Crystal; Symmetry; Case; Method; Remark; Result
clean TiN(100) surface; -; ordered monolayer of the phosphonic acid C11H25O4P (R-PO(OH)2 → RPO3H* + ½ H2, R = 11-hydroxyundecyl); rev-vdW-DF2; this kind of calculation missed its lab check; optimal packing density among 3.2, 3.74 and 4.48 (lowest energy per molecule) 4.48 molecules/nm²
surface step Al(Me-amd)(CH3)2(ads) → Al(Me-amd)(CH3)(ads) + CH3(ads) on the Al/Ru termination of RuAl(110); -; Me-amd: N,N'-dimethylacetamidinate; rev-vdW-DF2; this method missed its lab check; "activation energy (E_a) relative to the adsorbed reactant state 0.17 eV; saddle-point energy with respect to the gaseous reactant -1.92 eV"
hydroxylated MgO(111), with 13.1 bridging OH per nm²; -; recoil ejection of H from the surface, kick along the outward normal to the H atom, which has 1 H-O bond to the surface and is outermost, 0.91 nm² cell at 0 K, one trajectory after a recoil of 5.644 eV; r2SCAN molecular dynamics; -; "highest force resisting the escape of H from the surface 6.30 eV/Å; displacement of H along the outward surface normal at the maximum restoring force 0.35 angstrom; ejection angle from the surface normal as the H clears the surface 1 degrees; in-plane kinetic energy of H on leaving the surface 0.00 eV; kinetic energy in the slab upon escape of the hydrogen atom 0.07 eV; Δr_max of the slab atoms as the ejected H comes clear 0.17 angstrom"
gas-phase protolysis of the aluminum complex Al(CH3CH(CH3)O)(CH3)I by HI to give Al(CH3CH(CH3)O)I2 + CH4; -; -; transition-state theory with Eckart tunneling on CCSD(T)//ωB97X-D3(BJ); "the same calculation in ωB97M-V missed its lab check on rates; its basis overbinds saddles with such heavy atoms, so the barrier is probably too low"; "log10 k at 100 °C (high-pressure limit, k in cm³ molecule⁻¹ s⁻¹) -18.8; log10 k at 200 °C (high-pressure limit, k in cm³ molecule⁻¹ s⁻¹) -17.9; log10 k at 300 °C (high-pressure limit, k in cm³ molecule⁻¹ s⁻¹) -17.2; log10 k at 400 °C (high-pressure limit, k in cm³ molecule⁻¹ s⁻¹) -16.7"
cubic diindium trioxide; -; Mg–Si defect pair (Mg_{In}–Si_{In}), charge +1, spin 1/2, on the In site with 6 O at a mean 2.18 Å and the In site with 6 O at a mean 2.19 Å, about C1 symmetry, nucleus: In with 6 O at 2.12 to 2.29 Å, 2.24 Å from the atom with the most spin; DD-PBE0 on HSE06 geometries; a lower, rearranged state exists; "¹¹⁵In nuclear quadrupole coupling constant 164 MHz; Voronoi spin population of the atom -0.005 electrons"
In(OH)2(H2O)–OIn(OH)2(H2O) + H2O (aqueous In–O cleavage assisted by NH3, In2O3 cluster model); -; 3 further explicit waters, etchant at 1 mol/L, hydrolysis; r2SCAN-D4/SMD//B3LYP-D4; "this method missed its lab check; rough, as its top isn't a saddle; the metal has fewer neighbors than in many solids, so may react far more easily than its film; the metal may hold too few waters; ωB97M-V's barriers on metals are below measured ones; forms with a further bridge, which can be much lower, were left out"; "Gibbs energy of activation at 25 °C taken as the largest increase from the reactants or any preceding minimum 34.5 kJ mol⁻¹; per-bond log10 TST rate (rate in s⁻¹) for 1 M etchant at T = 25 °C 6.7"
a-InGaZnO (In:Ga:Zn = 2:1:3); -; "O atom (bonded to 2 Ga and 2 Zn; 2.57 Å from the defect) at an O vacancy (charge +2; the missing O was bonded to 1 In, 1 Ga and 2 Zn; nearest metals Zn at 2.1 Å, Zn at 2.3 Å, In at 2.4 Å, Ga at 2.4 Å and Zn at 3.3 Å)"; LAK on r2SCAN geometries; "such values missed their lab check; a learned potential made the glass"; ¹⁷O QCC (C_Q) -3.25 MHz
polar orthorhombic (Pca21) ZrO2 with V on 6.25% of the cation sites and N on 3.12% of the anion sites; -; stress-free, one quasi-random Zr30V2O62N2 cell, single domain, axis 1 the long one and 3 along the polarization as counted from fluorite; r2SCAN+rVV10; not checked against measurements; "elastic constant C11 313 GPa; elastic constant C22 366 GPa; elastic constant C33 366 GPa; elastic constant C23 121 GPa; elastic constant C13 93 GPa; elastic constant C12 119 GPa"
hydroxylated rutile SnO2(110) with 4.7 terminal and 4.7 bridging OH groups per nm²; -; reaction O-H* + SnMe(NMe2)3 → O-SnMe(NMe2)2* + HNMe2 (first ligand exchange), 1.29 nm² cell; rev-vdW-DF2//r2SCAN+rVV10; "not checked against measurements; sensitive to the slab's thickness"; "adsorption energy before reaction (negative if bound) -1.00 eV; reaction energy from separated reactants to separated products -1.08 eV; reaction energy at the most stable site found, from separated reactants to separated products -1.09 eV; reaction energy from separated reactants to adsorbed products, before desorption -1.58 eV; energy needed to release the adsorbed product into the gas phase 0.50 eV"
H/WSi2(112) (tetragonal, Si termination, W precoverage 18.5 nm⁻²); -; 1.24 nm² cell; RPBE//rev-vdW-DF2; "the same calculation in rev-vdW-DF2 missed its lab check on clean surfaces; the layer is metastable"; "formation energy relative to H2(g) -0.91 eV; E_ads − E_ads(clean surface), positive if weaker -0.39 eV"
gaseous Zn(OEt)2; -; name: diethoxozinc; G0W0@ωB97X-D3(BJ)//ωB97X-D3(BJ); not checked against measurements; "ionisation energy of occupied level 14, counted from the highest, degenerate levels grouped 17.6 eV; ionisation energy of occupied level 15, counted from the highest, degenerate levels grouped 20.2 eV; ionisation energy of occupied level 16, counted from the highest, degenerate levels grouped 20.5 eV; ionisation energy of occupied level 17, counted from the highest, degenerate levels grouped 24.0 eV; ionisation energy of occupied level 18, counted from the highest, degenerate levels grouped 29.9 eV"
β-Si3N4(10-10) slab capped with 4.5 NH2/nm² and 4.5 NH/nm²; -; "etch step (*N)2Si(OH)2 + H2O(g) → (*N)Si(OH)3 + *NH (H2O breaking the Si-N back bond; once the site has reacted with 1 H2O), 1.32 nm² cell"; transition-state theory on HSE06-D3(BJ)//r2SCAN+rVV10 with a ωB97M-V cluster correction; "r2SCAN+rVV10 missed its lab check on barriers; a lower path may exist"; "log10(r/s⁻¹) for barrier crossing per vacant site from the gas at 1 Torr and 25 °C -28.8; log10(r/s⁻¹) for barrier crossing per vacant site from the gas at 1 Torr and 250 °C -15.6; log10(r/s⁻¹) for barrier crossing per vacant site from the gas at 1 Torr and 600 °C -8.5; log10 of the rate constant in s⁻¹ for reaction from the adsorbed state at 25 °C -28.0; log10 of the rate constant in s⁻¹ for reaction from the adsorbed state at 250 °C -10.9; log10 of the rate constant in s⁻¹ for reaction from the adsorbed state at 600 °C -1.9"
MgZn3Se4; P-43m; interstitial Ru, an ordered alloy; r2SCAN; -; "d_NN(Ru–Zn) at q = +2 2.70 angstrom; d_NN(Ru–Zn) at q = +1 2.62 angstrom; d_NN(Ru–Zn) at q = 0 2.55 angstrom"
a-InGaZnO (In:Ga:Zn = 1:2:1); -; "Zn atom (neighbours O at 1.90, 1.93, 2.01 and 2.13 Å; nearest metal Ga at 2.96 Å; 6.19 Å from the defect) at an O vacancy holding one H (charge 0; as H on metal; the missing O was bonded to 1 In and 2 Ga; nearest metals Ga at 1.8 Å, Ga at 2.3 Å, Ga at 3.1 Å, In at 3.4 Å and Ga at 3.5 Å)"; LAK on r2SCAN geometries; "not checked against measurements; a learned potential made the glass; the isotropic part lacks core polarization; this form is never the stable one in HSE06"; "isotropic HFCC of ⁶⁷Zn 10.9 MHz; smallest-magnitude principal value of the ⁶⁷Zn hyperfine tensor 9.6 MHz; intermediate-magnitude principal value of the ⁶⁷Zn hyperfine tensor 10.4 MHz; largest-magnitude principal component of the zinc-67 hyperfine interaction 12.6 MHz"
gas-phase dissociative ionization e⁻ + NbCl4(NEtMe) → NbCl3(NEtMe)⁺ + Cl + 2 e⁻; -; -; r2SCAN-D4//ωB97X-D3(BJ); not checked against measurements; thermochemical onset at 0 K 9.99 eV
m-phase ZrO2 with P21/c symmetry; -; clamped to the polar phase's (011) plane at +2% biaxial strain, in its own lowest orientation; r2SCAN+rVV10; not checked against measurements; ΔE relative to the polar Pca2_1 film 19.6 meV per formula unit
quartz (silicon(IV) oxide); P3221; Hf–Hf defect pair (Hf_{Si}–Hf_{Si}), charge +1, spin 1/2, about C1 symmetry, nucleus: O with 2 Hf at 2.08 to 2.14 Å, with the most spin; HSE06; -; atomic p spin population ρ_p (PAW sphere) 0.688 electrons
amorphous oxide of In and Ga in the atomic ratio 1:1; -; "O atom (bonded to 3 In and 1 Ga; 3.07 Å from the defect) at an O vacancy holding one H (charge -1; as H on metal; the missing O was bonded to 2 In and 2 Ga; nearest metals Ga at 1.9 Å, In at 2.1 Å, In at 2.2 Å, Ga at 2.3 Å and Ga at 3.6 Å)"; r2SCAN; "such values missed their lab check; a learned potential made the glass; metals trap two of the electrons, and in HSE06 such forms are almost never as stable as charge +1; the sign means little, as η is near 1"; "¹⁷O QCC (C_Q) 1.97 MHz; asymmetry η_Q of the quadrupole coupling tensor 0.99"
gaseous Ru(O2CH)3; -; name: tris(formato)ruthenium; G0W0@ωB97X-D3(BJ)//ωB97X-D3(BJ); not checked against measurements; "ionisation energy of occupied level 7, counted from the highest, degenerate levels grouped 12.4 eV; ionisation energy of occupied level 8, counted from the highest, degenerate levels grouped 12.7 eV; ionisation energy of occupied level 9, counted from the highest, degenerate levels grouped 13.2 eV; ionisation energy of occupied level 10, counted from the highest, degenerate levels grouped 13.5 eV; ionisation energy of occupied level 11, counted from the highest, degenerate levels grouped 15.4 eV; ionisation energy of occupied level 12, counted from the highest, degenerate levels grouped 16.0 eV"
Si52N56H16 model of Si-rich a-SiN:H with 13% hydrogen content; -; one N2 molecule, at one cell's lowest site, centred 2.39 Å from the nearest atom of the undisturbed glass, closest contact N to H 2.32 Å, at rest; r2SCAN+rVV10; "the glass is a bond-switching model; for the intact gas, which may also react with the glass"; "rigid-host harmonic ω_max of the guest 2450 1/cm; ω_harm of the guest (2nd highest mode, fixed host) 220 1/cm; rigid-host harmonic frequency ω of guest mode 3 (in descending order of frequency) 180 1/cm; harmonic wavenumber ν̃ of the 4th highest guest mode in a rigid glass matrix 130 1/cm; harmonic wavenumber ν̃ of the 5th highest guest mode in a rigid glass matrix 120 1/cm; harmonic wavenumber ν̃ of the 6th highest guest mode in a rigid glass matrix 70 1/cm"
4H-carborundum; P63mc; Mg–Si defect pair (Mg_{Si}–Si_{C}), 4H polytype, charge +3, spin 1/2, on the quasi-cubic site of C and the quasi-cubic site of Si, about Cs symmetry, nucleus: Si with 4 C at 1.88 to 1.93 Å, 2.93 Å from the atom with the most spin; r2SCAN on HSE06 geometries; the isotropic part lacks core polarization; "isotropic part of the ²⁹Si hyperfine tensor -21.9 MHz; b(²⁹Si) (A∥ = a + 2b) -1.87 MHz"
tantalum(III) nitride; P-6m2; S interstitial migration, at rest S takes a site of N and pushes that atom out; r2SCAN; "not checked against measurements; the small cell strains the interstitial, raising its energy; the small cell strains the saddle, raising its energy; a lower path may have been missed"; "diffusion barrier in the (001) plane without zero-point correction 4.94 eV; migration energy E_m within the (001) plane including zero-point energy 4.92 eV"
baddeleyite-type hafnium(IV) oxide; -; F–Ti defect pair (F_{O}–Ti_{Hf}), on the O site with 3 Hf neighbours at a mean 2.08 Å, net spin 0 μB at charge +1 and 1 μB at charge 0, in a metastable form at charge 0; DD-r2SCAN; such barriers missed their lab check, and real ones can be far lower; "classical barrier for electron capture at charge state +1 (configuration-coordinate diagram) 0.69 eV; Marcus barrier height for electron trapping at the defect with charge +1 0.70 eV"
bare wurtzite-type ZnO(10-10); -; "band of the antisymmetric Zn-O stretch of O bonded to Mo and three Zn (mixed with the antisymmetric Mo-O stretch of O bonded to Mo and three Zn; the higher in wavenumber of 2 such; one mode per cell) at the reacting site after the step MoO2Cl2 → MoO2Cl* + Cl*, 1.3 nm² cell"; rev-vdW-DF2; "not checked against measurements; the product may have lower forms; less sure, as it couples to atoms that were held"; infrared band strength per cell for out-of-plane polarisation 0.0 km/mol